Computed values

Zn4Sn2O10 (Imm2) by Boltzmann equation in r2SCAN -> wave-like tunneling fraction of the lattice thermal conductivity at 300 K from the Boltzmann transport equation with r2SCAN 13.86 %, ratio of the largest to the smallest principal lattice thermal conductivity at 300 K calculated with r2SCAN 1.35, lattice thermal conductivity along the least conductive direction at 300 K (r2SCAN) 1.99 W m-1 K-1, mean relative phonon linewidth at 300 K (r2SCAN) 3.4 %, average lattice thermal conductivity at 300 K from the Boltzmann transport equation with r2SCAN 2.32 W m-1 K-1
Zn2HgTe3 (Cc) by Boltzmann equation in r2SCAN -> wave-like tunneling fraction of the lattice thermal conductivity at 300 K from the Boltzmann transport equation with r2SCAN 5.81 %, κL,max/κL,min at 300 K (r2SCAN, BTE) 1.30, minimum over directions of the lattice thermal conductivity κl at 300 K from r2SCAN Boltzmann transport 1.52 W m-1 K-1, average phonon linewidth-to-frequency ratio at 300 K from the Boltzmann transport equation with r2SCAN 2.34 %, r2SCAN direction-averaged lattice thermal conductivity κL at 300 K 1.76 W m-1 K-1
In2GeTe (I-42d) by Boltzmann equation in r2SCAN -> wave-like tunneling fraction of the lattice thermal conductivity at 300 K from the Boltzmann transport equation with r2SCAN 2.00 %, ratio of the largest to the smallest principal lattice thermal conductivity at 300 K calculated with r2SCAN 1.1, lattice thermal conductivity along the least conductive direction at 300 K (r2SCAN) 5.18 W m-1 K-1, mean relative phonon linewidth at 300 K (r2SCAN) 1.0 %, average lattice thermal conductivity at 300 K from the Boltzmann transport equation with r2SCAN 5.54 W m-1 K-1
RbCuPdSe5 (P21/m) by Boltzmann equation in r2SCAN -> wave-like tunneling fraction of the lattice thermal conductivity at 300 K from the Boltzmann transport equation with r2SCAN 12.27 %, κL,max/κL,min at 300 K (r2SCAN, BTE) 2.58, lattice thermal conductivity along the least conductive direction at 300 K (r2SCAN) 0.509 W m-1 K-1, average phonon linewidth-to-frequency ratio at 300 K from the Boltzmann transport equation with r2SCAN 2.63 %, average lattice thermal conductivity at 300 K from the Boltzmann transport equation with r2SCAN 0.98 W m-1 K-1